{"compound": "bixbyite In2O3", "space_group": "Ia-3, No. 206", "system": "interstitial O next to a Hf-for-In substitution, charge 0, spin 1/2, on the In site with 6 O at a mean 2.19 Å, about C1 symmetry, nucleus: O with 1 Hf at 2.07 Å, 1 O at 2.09 Å and 2 In at 2.09 to 2.19 Å, 2.09 Å from the atom with the most spin", "method": "hybrid DFT (HSE06)", "remark": "this charge is never the stable one", "¹⁷O principal hyperfine coupling constant (smallest in magnitude) [MHz]": -13.2, "¹⁷O HFC principal value A_ii (second largest in magnitude) [MHz]": -13.8, "¹⁷O A-tensor eigenvalue of largest magnitude [MHz]": -207, "core correction A_1c to the ¹⁷O Fermi-contact hyperfine coupling [MHz]": 56.1}
{"compound": "amorphous InZnO_x (In/Zn = 1/5)", "system": "O atom (bonded to 4 Zn; 2.77 Å from the defect) at an O vacancy (charge 0; the missing O was bonded to 4 Zn; nearest metals Zn at 1.7 Å, Zn at 1.8 Å, Zn at 1.9 Å, Zn at 2.1 Å and Zn at 3.2 Å)", "method": "DFT (r2SCAN)", "remark": "not checked against measurements; a learned potential made the glass; it may ionize in a larger cell; with the core hole its sign may differ", "initial-state oxygen 1s core-electron binding energy minus its mean value in the film without defects [eV]": 0.10, "initial-state oxygen 1s core-electron binding energy minus that of the same atom without the defect [eV]": 0.19}
{"compound": "dissociation of adsorbed cyclo[CH2CH2CH2CH2CH2] into cyclo[CH2CH2CH2CH2CH]* and H* on Si/Ti-terminated Ti5Si3(0001)", "method": "rev-vdW-DF2", "remark": "the program warned about an electronic state", "carbon-hydrogen distance in the activated complex (bond being broken) [Å]": 1.46, "magnitude of the imaginary vibrational wavenumber at the saddle point, slab kept rigid [cm-1]": 840, "Bader charge on the adsorbate in the transition state (net) [e]": -0.55, "ZPE correction to E_a,fwd [eV]": -0.14}
{"compound": "rutile GeO2", "system": "vacancy on the O sublattice next to an Al-for-Ge substitution, charge 0, spin 1/2, about C2v symmetry, nucleus: O with 3 Ge at 1.87 to 1.91 Å, 1.88 Å from the atom with the most spin, mean of 2 alike", "method": "PBEsol on HSE06 geometries", "remark": "this charge is never the stable one", "¹⁷O isotropic hyperfine coupling constant [MHz]": -23.8, "anisotropic part b of the ¹⁷O hyperfine interaction (A∥ = a_iso + 2b) [MHz]": -4.00, "¹⁷O quadrupolar coupling constant C_Q [MHz]": 8.11, "Voronoi spin population of the atom [electrons]": 0.027}